Computed values

Pt2RhAl (space group P4/mmm) was studied in HSE06 (remark: without LO-TO splitting), where its maximum zone-center phonon frequency (no LO-TO splitting) equals 247 cm^-1. NbRh (space group P4/mmm) (+3.6% shear deformation between [100] and [001]) was studied in CHGNet 0.3.0 (machine-learned potential) (remark: without LO-TO splitting), where its maximum zone-center phonon frequency (no LO-TO splitting) equals 151 cm^-1.